Simulation summary

When MgZnSe2 in P-4m2 (at 6 GPa) is calculated with HSE03, the calculated smallest direct gap is 3.052 eV.